a tunnelling model on HSE06 + spin-orbit coupling predicts that substitutional Sb on Si site 1 of plane 1, with 4 Si nearest neighbors, in sample 3 of an amorphous Ni₀.₅₀Si₀.₅₀ contact to Si has a log10(ρc [Ω·cm²]) of -8.97. a tunnelling model on HSE06 + spin-orbit coupling predicts that S for Si in plane 4 (site 3, with 2 Ge and 2 Si as neighbours) at a contact of amorphous Ti0.50(Si,Ge)0.50 on Si0.5Ge0.5, wide sample 3 has a log10(ρc [Ω·cm²]) of -9.21. a tunnelling model on HSE06 + spin-orbit coupling predicts that a-Ti₀.₆₂Si₀.₃₈/Si contact sample 2 with interstitial As in the film (site 1, neighbors: 3 Ti, 3 Si) has a log10(ρc [Ω·cm²]) of -8.81. a tunnelling model on HSE06 + spin-orbit coupling gives silicon contacted by amorphous Ti₀.₅₀Si₀.₅₀ (wide sample 6) with the Si atom at site 5 of plane 1 (first neighbours: 1 Ti, 4 Si) replaced by P a log10(ρc [Ω·cm²]) of -9.06. a tunnelling model on HSE06 + spin-orbit coupling predicts that P-doped a-Ni₀.₅₀Si₀.₅₀/Si contact sample 2 (dopant on Si site 3, layer 1, coordination: 2 Ni + 2 Si) has a log10(ρc [Ω·cm²]) of -8.96.